{"compound": "KMgP", "space_group": "P-43m", "method": "HSEsol", "computed band gap [eV]": 1.88}
{"compound": "rhombohedral Cs2O13Si2U3", "space_group": "R-3m", "method": "DFT (r2SCAN)", "computed band gap [eV]": 0.77}
{"compound": "tetragonal CsFe2O8P2", "space_group": "I-42m", "method": "DFT (r2SCAN)", "computed band gap [eV]": 0.28}
{"compound": "monoclinic BiF7InTl", "space_group": "Cm", "method": "r2SCAN+rVV10", "computed band gap [eV]": 2.96}
{"compound": "Pd3AuS4", "space_group": "P42/m", "method": "hybrid DFT (HSE06)", "computed band gap [eV]": 0.00}
{"compound": "cubic CaNaSb", "space_group": "F-43m", "method": "QSGW", "computed band gap [eV]": 3.11}
{"compound": "hexagonal Al2BCSc", "space_group": "P63/mmc", "method": "DFT (r2SCAN)", "computed band gap [eV]": 0.61}
{"compound": "cubic CoGeNb", "space_group": "F-43m", "method": "hybrid DFT (HSE06)", "computed band gap [eV]": 1.65}